DFT results

As3Se4 (R-3m); r²SCAN+rVV10; V/N 22.7 Å^3/atom
MnCrSeO6 (P21212); r²SCAN+U+rVV10; V/N 12.3 Å^3/atom
CdSnSbAs (I212121); r²SCAN+rVV10; V/N 31.1 Å^3/atom
Ca3Sn2O7 (Cmc21); r2SCAN; V/N 13.0 Å^3/atom
Ba3LaIn4 (P4/mmm); r2SCAN; V/N 36.8 Å^3/atom
Ta2VSe6 (C2/m); r²SCAN+rVV10; V/N 22.9 Å^3/atom
Zr3Cd3N (Fd-3m); r²SCAN+rVV10; V/N 18.2 Å^3/atom
Sc7Cu2Te2 (Imm2); r2SCAN; V/N 22.1 Å^3/atom